First-principles data

* Ge2SSe (space group P21/m), sheet, 4 layers: rev-vdW-DF2 cleavage energy 0.53 J/m^2
* cubic diamond (carbon): DFT (LDA) computed widest DOS gap near the Fermi level E_F 4.180 eV, computed energy gap between occupied and unoccupied states 4.180 eV [lab value: band gap = 5.3 eV (diamond, 300 K)]